Calculated properties

[HSE06] SrPbWMoO8 (I-4, tetragonal), at the lattice parameters of BaSrWMoO8 (remark: without LO-TO splitting): highest-frequency Γ mode without LO–TO splitting = 940 cm^-1
[r²SCAN] YIn4As5 (I-4m2) (remark: without LO-TO splitting): highest-frequency Γ mode without LO–TO splitting = 241 cm^-1
[rVV10] HgSbP (Cm, monoclinic), [010] axis strained uniaxially by -1.6% (remark: without LO-TO splitting): highest-frequency Γ mode without LO–TO splitting = 331 cm^-1
[HISS] TaNi2Si3 (P-4m2, tetragonal) (remark: without LO-TO splitting): highest-frequency Γ mode without LO–TO splitting = 387 cm^-1
[PBEsol] Ca3Ga2O6 (I4/mmm, tetragonal), pressurized to 6 GPa (remark: without LO-TO splitting): highest-frequency Γ mode without LO–TO splitting = 723 cm^-1
[GAM] K2Zn2AsSb (P-6m2, hexagonal) (remark: without LO-TO splitting): highest-frequency Γ mode without LO–TO splitting = 193 cm^-1
[LDA] PdAuPtSn2 (P3m1, trigonal) (remark: without LO-TO splitting): highest-frequency Γ mode without LO–TO splitting = 206 cm^-1
[r²SCAN] YCuOSe (P4/nmm, tetragonal), pressurized to 5 GPa (remark: without LO-TO splitting): highest-frequency Γ mode without LO–TO splitting = 551 cm^-1
[AM05] SrCaAgAs (F-43m, cubic) (remark: without LO-TO splitting): highest-frequency Γ mode without LO–TO splitting = 157 cm^-1
[r²SCAN] CuIn2BiSe2 (I-4m2, tetragonal) (remark: without LO-TO splitting): highest-frequency Γ mode without LO–TO splitting = 196 cm^-1
[r²SCAN] Na4Au2PSb (Amm2) (remark: without LO-TO splitting): highest-frequency Γ mode without LO–TO splitting = 319 cm^-1
[optB86b-vdW] L12 PtPd3 (Pm-3m), -1% biaxial strain in the (001) plane (remark: without LO-TO splitting): highest-frequency Γ mode without LO–TO splitting = 223 cm^-1
[SevenNet-l3i5 (machine-learned potential)] YNi2Zn3 (P6/mmm, hexagonal) (remark: without LO-TO splitting): highest-frequency Γ mode without LO–TO splitting = 282 cm^-1
[PBEsol] AgCd2AlSe4 (I-42m, tetragonal) (remark: without LO-TO splitting): highest-frequency Γ mode without LO–TO splitting = 341 cm^-1
[PET-OMAD-S (machine-learned potential)] RuGe2 (C2/m, monoclinic), pressurized to 15 GPa (remark: without LO-TO splitting): highest-frequency Γ mode without LO–TO splitting = 380 cm^-1
[PBEsol] Zr4C2SbTe (P-6m2, hexagonal) (remark: without LO-TO splitting): highest-frequency Γ mode without LO–TO splitting = 541 cm^-1